Computed values

| Crystal | Space group | Theory | Mixing energy relative to Y₃GaS₆ and Y₃GaSe₆ in the Cmc21 structure [meV per atom] |
|---|---|---|---|
| Y3GaSe4S2 | P1 | GGA-PBEsol | 4.982 |
| Y6Ga2Se9S3 | P1 | GGA-PBEsol | 1.182 |